First-principles data

r²SCAN+rVV10 gives K_Pb at the 180° (100) domain wall in tetragonal PbTiO₃ (strained to match SrTiO₃ in a and b, defect carrying charge -1 at (0, 0, 0) in units of the non-polar parent's lattice vectors, sheet density of one defect per 65 Å² of wall) (remark: not checked against measurements; uncorrected for its images' field, which can attract the wall) a domain-wall binding energy of the defect (positive = bound) of 0.176 eV and a magnitude of the defect energy difference between the two domains of 0.000 eV.

PBEsol on r²SCAN+rVV10 geometries gives the V_Al–O_N complex at the 180° (112̄0) domain wall in wurtzite AlN (armchair inversion domain boundary, charge state -2, defect pair at (0.333, 0.667, 0) and (0.333, 0.667, -0.5) in the nonpolar parent cell, wall area 107 Å² per pair) (remark: not checked against measurements; the defect partly reverses its neighbours; uncorrected for its images' field, which can attract the wall) a domain-wall binding energy of the defect (positive = bound) of 0.270 eV and a magnitude of the defect energy difference between the two domains of 0.826 eV.

r²SCAN on r²SCAN+rVV10 geometries gives B in place of Al at the 180° domain wall on (21-30) in wurtzite AlN (an IDB* with a kink every 2½ cells, whose step moves those kinks, charge 0, one defect per 123 Å² of wall) (remark: not checked against measurements) a domain-wall binding energy of the defect (positive = bound) of 0.223 eV and a magnitude of the defect energy difference between the two domains of 0.000 eV.

r²SCAN on r²SCAN+rVV10 geometries predicts that a proton bound to O at the 180° domain wall on (11-20) in R3c LiNbO3 (Y-wall, charge state +1, defect site (0.625, 0.875, 0.25) in rhombohedral coordinates of the non-polar reference structure, 82 Å² wall area per defect) (remark: not checked against measurements; uncorrected for its images' field, which can attract the wall) has a domain-wall binding energy of the defect (positive = bound) of 0.108 eV and a magnitude of the defect energy difference between the two domains of 0.017 eV.

LDA on r²SCAN+rVV10 geometries predicts that Al in place of Hf at the 180° domain wall on (100) in polar orthorhombic (Pca21) HfO2 (with the tetragonal pattern reversed and the polar layers in register, charge -1, defect at (0, 0, 0) of the non-polar parent's cell, one defect per 51 Å² of wall) (remark: not checked against measurements; the wall slides freely from some places; the wall is held partway through a step, so it depends on the defects' spacing; uncorrected for its images' field, which can attract the wall) has a domain-wall binding energy of the defect (positive = bound) of 0.326 eV.

LDA on r²SCAN+rVV10 geometries gives As_N at the 180° domain wall parallel to (101̄0) in hexagonal wurtzite AlN (IDB* boundary (zigzag), defect carrying charge 0, sheet density of one defect per 185 Å²) (remark: not checked against measurements; a deeper place may be missing) a domain-wall binding energy of the defect (positive = bound) of 0.047 eV.

HSE06 on r²SCAN+rVV10 geometries gives a vacancy of O at the 180° domain wall on (010) in polar orthorhombic (Pca21) HfO2 (with the tetragonal pattern reversed and the polar layers in register, which is locally Pbca, at +1% biaxial strain across the polar axis, charge 0, defect at (0.25, 0.25, 0.25) of the non-polar parent's cell, 4-fold O site, one defect per 53 Å² of wall) (remark: not checked against measurements) a domain-wall binding energy of the defect (positive = bound) of 0.007 eV and a magnitude of the defect energy difference between the two domains of 0.000 eV.

r²SCAN+rVV10 gives Mg on the Hf sublattice paired with a missing O atom at the 180° ferroelectric domain wall on (010) in polar orthorhombic (Pca2₁) Hf₀.₅Zr₀.₅O₂ (with the tetragonal pattern reversed and the polar layers in register, which is locally Pbca, cations ordered in planes that alternate along c, charge 0, defect at (0, 0, 0) and (0.25, -0.25, 0.25) of the non-polar parent's cell, 3-fold O site, one defect per 53 Å² of wall) (remark: not checked against measurements) a domain-wall binding energy of the defect (positive = bound) of 0.029 eV and a magnitude of the defect energy difference between the two domains of 0.001 eV.

LDA on r²SCAN+rVV10 geometries predicts that Si on the Hf sublattice at the 180° domain boundary on (110) in polar orthorhombic Hf₀.₅Zr₀.₅O₂ (Pca2_1, No. 29) (with the tetragonal pattern reversed and the polar layers in register, cations ordered in planes that alternate along c, charge 0, defect at (0.5, 0.5, 0) of the non-polar parent's cell, one defect per 74 Å² of wall) (remark: not checked against measurements) has a domain-wall binding energy of the defect (positive = bound) of 0.266 eV and a magnitude of the defect energy difference between the two domains of 0.000 eV.

HSE06 on r²SCAN+rVV10 geometries predicts that Sc_Al at the 180° domain wall parallel to (213̄0) in hexagonal wurtzite AlN (IDB* inversion domain boundary, kinks every 2½ unit cells, wall step by motion of these kinks, defect charge 0, 1 defect per 82 Å² of wall) (remark: not checked against measurements) has a domain-wall binding energy of the defect (positive = bound) of 0.077 eV and a magnitude of the defect energy difference between the two domains of 0.000 eV.

PBEsol on r²SCAN+rVV10 geometries predicts that W in place of Hf at the 180° domain wall on (010) in polar orthorhombic (Pca21) HfO2 (with the tetragonal pattern kept and the polar layers in register, charge +2, defect at (0, 0, 0) of the non-polar parent's cell, one defect per 53 Å² of wall) (remark: not checked against measurements; uncorrected for its images' field, which can attract the wall) has a domain-wall binding energy of the defect (positive = bound) of 0.577 eV and a magnitude of the defect energy difference between the two domains of 0.001 eV.

LDA on r²SCAN+rVV10 geometries predicts that Mg_Al at the 180° domain wall parallel to (112̄0) in hexagonal wurtzite AlN (armchair-type inversion boundary, defect charge -1, wall area per defect 107 Å²) (remark: not checked against measurements; uncorrected for its images' field, which can attract the wall) has a domain-wall binding energy of the defect (positive = bound) of 0.016 eV and a magnitude of the defect energy difference between the two domains of 0.000 eV.

LDA on r²SCAN+rVV10 geometries predicts that an Sc_Ga–V_N pair at the 180° domain wall lying in the (101̄0) plane of wurtzite GaN ((10-10) IDB*, defect charge q = +1, sites (0.333, 0.667, 0) and (0.333, 0.667, -0.5) referred to the non-polar parent structure, wall area per defect 99 Å²) (remark: not checked against measurements; uncorrected for its images' field, which can attract the wall) has a domain-wall binding energy of the defect (positive = bound) of 0.416 eV and a magnitude of the defect energy difference between the two domains of 0.061 eV.

r²SCAN on r²SCAN+rVV10 geometries gives Ca_Pb at the 90° head-to-tail (101) DW in tetragonal PbTiO₃ (charge state 0, defect at fractional coordinates (0, 0, 0) of the nonpolar parent cell, one defect per 89 Å² of domain wall) (remark: not checked against measurements) a domain-wall binding energy of the defect (positive = bound) of 0.003 eV and a magnitude of the defect energy difference between the two domains of 0.001 eV.

PBEsol on r²SCAN+rVV10 geometries gives Sc on the Hf sublattice at the 180° domain boundary on (010) in polar orthorhombic HfO₂ (Pca2_1, No. 29) (locally Pbca boundary, tetragonal motif reversed, polar layers not offset, defect with charge -1 at (0, 0, 0) in the paraelectric parent cell, 53 Å² of boundary per defect) (remark: not checked against measurements; uncorrected for its images' field, which can attract the wall) a domain-wall binding energy of the defect (positive = bound) of 0.017 eV and a magnitude of the defect energy difference between the two domains of 0.000 eV.

r²SCAN+rVV10 gives Al in place of Hf paired with a vacancy of O at the 180° domain wall on (010) in polar orthorhombic (Pca21) Hf0.5Zr0.5O2 (with the tetragonal pattern reversed and the polar layers in register, which is locally Pbca, cations ordered in planes that alternate along c, charge +1, defect at (0, 0, 0) and (0.25, -0.25, 0.25) of the non-polar parent's cell, 3-fold O site, one defect per 53 Å² of wall) (remark: not checked against measurements; uncorrected for its images' field, which can attract the wall) a domain-wall binding energy of the defect (positive = bound) of -0.002 eV and a magnitude of the defect energy difference between the two domains of 0.000 eV.